Simulation summary

formula; symmetry; case; theory; remark; result
a-Si3N4 with 4.3 NH2/nm² and 4.3 NH/nm²; -; reaction CF3COOH → O2CCF3* + H* (opening one of the surface's Si-N bonds), 10 Pa gas pressure, 1.16 nm² cell; transition-state theory on r²SCAN+rVV10; "this method missed its lab check on sticking probabilities; its edge-sharing tetrahedra may be unusually reactive; one patch of a glass that a learned potential made; the slab has a lower form; with estimated vibrations"; "Arrhenius activation energy Ea with the adsorbed state as initial state, T = 250 °C 0.04 eV; log10 of the prefactor of the reaction from the adsorbed state in s⁻¹ at 250 °C 12.6; lg(k/s⁻¹) for the reaction starting from the adsorbed state, 250 °C 12.1; log10 of the reverse rate constant in s⁻¹ at 250 °C 7.1; log10 of the forward turnover frequency in s⁻¹ at 250 °C, neglecting the reverse reaction 4.3"
F adatom on clean Ir(111); -; areal density of adsorbates: 0.98 nm⁻²; rev-vdW-DF2; -; shortest interfacial F-Ir bond, adsorbate F to substrate Ir 1.96 Å
monoclinic HfO2; -; H(i) defect, charge 0, spin 1/2, about C1 symmetry, nucleus: O with 4 Hf at 2.14 to 2.26 Å, 2.47 Å from the atom with the most spin; DD-PBE0 on HSE06 geometries; this charge is never the stable one; "¹⁷O isotropic hyperfine coupling constant -8.07 MHz; oxygen-17 anisotropic hyperfine constant b, defined by A∥ = a + 2b -4.43 MHz; N↑ − N↓ in the atom's Voronoi cell 0.024 electrons"
O interstitial close to the Si(001)/Si4O5N2 interface; -; 0.8 Å into the Si from interface 2, bonded to 2 Si at charge 0; HISS; "one site in one model; shallow levels aren't counted"; equilibrium charge state for any Fermi level position in the Si gap 0.00 e
amorphous-phase InGaZnO4; -; "O atom (bonded to 1 In, 1 Ga and 2 Zn; to 1 In, 1 Ga and 1 Zn without the defect; 2.51 Å from the defect) at an O vacancy holding one H (charge -1; as H on metal; the missing O was bonded to 3 In and 1 Zn; nearest metals In at 2.1 Å, Zn at 2.3 Å, In at 2.5 Å, In at 2.8 Å and Ga at 3.0 Å)"; LAK on r²SCAN geometries; "such values missed their lab check; a learned potential made the glass; it may ionize in a larger cell; metals trap two of the electrons, and in HSE06 such forms are almost never as stable as charge +1; includes a lasting rearrangement of the glass"; ¹⁷O quadrupole coupling C_Q (eQV_zz/h) 2.90 MHz
bare, unpassivated NiSi(010) (space group No. 62, Pnma setting, b shortest); -; "surface Ni atom (bonded to 5 Si, and to Ta of the adsorbate; 0.2 Å below the adsorbate-free surface's top heavy atom) beside reacted TaCl5 (split into Cl3Ta (on Ni and Si) and 2 × Cl (on Si)), adsorbed at an areal density of 0.89/nm²"; r²SCAN on r²SCAN+rVV10 geometries; "the thin slab distorts; the surface is metastable, as it has a lower form; other products may be lower"; "ground-state Bader charge of Ni -0.54 e; Bader charge on core-ionised Ni, counting the hole's positive charge -0.18 e"
AsH3 on p(2×1)-O/Mo(110), 0.5 ML O in threefold hollows; -; adsorbed without dissociation, 0.89/nm²; vdW-DF2; "not checked against measurements; at best metastable, as a reacted form is lower in r2SCAN+rVV10"; Ead (negative values indicate attraction to the surface) -0.45 eV
gaseous Ru(Me-amd)(CO)2; -; name: dicarbonyl(N,N'-dimethylacetamidinato)ruthenium; ωB97M-V//ωB97X-D3(BJ); not checked against measurements; "first vertical ionization energy 7.29 eV; vertical EA 1.32 eV; adiabatic EA 1.51 eV; VDE of the anion 1.79 eV"
cyclo[CH(O)CH2CHCHCHCH]* + * → cyclo[CCHCH2CH(O)CHCH]* + H* over Ru(10-15); -; -; optB88-vdW//rev-vdW-DF2; not checked against measurements; reaction energy for separately adsorbed reactants and products 0.24 eV
Cu(111) (clean surface); -; "surface Cu atom (bonded to 9 Cu, and to Sn of the adsorbate; level with the adsorbate-free surface's top heavy atom; one of 2 alike) beside reacted SnCl4 (split into Cl2Sn (on Cu) and 2 × Cl (on Cu)), adsorbed at an areal density of 1.14/nm²"; PBEsol ΔSCF on r²SCAN+rVV10 geometries; "its lab check passed, but had no case like this; other products may be lower"; "BE(Cu 2p3/2) relative to the Fermi edge with single-line experimental calibration 932.89 eV; ΔBE(Cu 2p3/2) vs. the substrate peak 0.08 eV"
gas-phase ion-pair formation e⁻ + SnH3(SMe) → SnH3⁺ + SMe⁻ + e⁻; -; -; ωB97M-V//ωB97X-D3(BJ); not checked against measurements; minimum energy thermochemically required for the reaction at 0 K 8.65 eV
2×1 reconstruction of the clean Ge(001) surface; -; "reaction C2H2(g) → C2H2* (addition to dangling bonds; one C atom bonds to each site) at the two atoms of one dimer (bare Ge and bare Ge), lateral cell area of 2.56 nm²"; RPBE//r²SCAN+rVV10; not checked against measurements; "E_ads before reaction (negative = bound) 0.00 eV; reaction energy from separated reactants to product -1.23 eV"
electron-induced dipolar dissociation of gaseous MoS3 into S⁻ and MoS2⁺; -; -; B2GP-PLYP-D3(BJ)//ωB97X-D3(BJ); "not checked against measurements; the double hybrid and the other functionals disagree; spin-contaminated"; minimum energy thermochemically required for the reaction at 0 K 11.16 eV
monoclinic (P21/c) ZrO2 with Y on 3.12% of the cation sites and F on 1.56% of the anion sites; -; stress-free, one quasi-random Zr31YO63F cell; r²SCAN+rVV10; not checked against measurements; "polycrystalline bulk modulus in the Hill approximation 170 GPa; shear modulus (Voigt–Reuss–Hill average) 91 GPa"
gaseous HSO2; -; name: hydridodioxosulfur; B2GP-PLYP-D3(BJ)//ωB97X-D3(BJ); -; adiabatic EA 2.49 eV
Rh; Fm-3m; intrinsic stacking fault on (111), under 3% compressive strain along the plane's normal, counting the work against that constant stress; PBEsol on r²SCAN geometries; not checked against measurements; planar fault energy 215 mJ/m²